Simulation summary

* RuCu₂Ag (#156): GGA-PBEsol density of states N(E) averaged over approximately EF ± 0.2 eV 0.820 states/eV per atom, mean magnitude of the group velocity on the Fermi surface 4.191 10⁵ m/s, Hill shear modulus 58.79 GPa, E_VRH 159.4 GPa, C11 293.9 GPa, C12 182.0 GPa
* TiVMoRu (#216), constrained to the TiVMoCo lattice: HSE06 density of states N(E) averaged over approximately EF ± 0.2 eV 0.638 states/eV per atom, mean magnitude of the group velocity on the Fermi surface 4.968 10⁵ m/s
* BaAu₃Ga₂ (#191), constrained to the BaPd₃Ga₂ lattice: GGA-PBEsol density of states N(E) averaged over approximately EF ± 0.2 eV 0.466 states/eV per atom, orientationally averaged unscreened plasma frequency 5.424 eV, free-carrier plasma energy in the ab plane 4.229 eV, Drude plasma energy ħω_p along the c axis 7.245 eV, orientationally averaged ρλ figure of merit 12.79 10⁻¹⁶ Ω m², product of resistivity and electron mean free path in the ab plane 16.26 10⁻¹⁶ Ω m²
* IrRhCdIn (F-43m): OFR2 density of states N(E) averaged over approximately EF ± 0.2 eV 0.335 states/eV per atom, mean magnitude of the group velocity on the Fermi surface 6.983 10⁵ m/s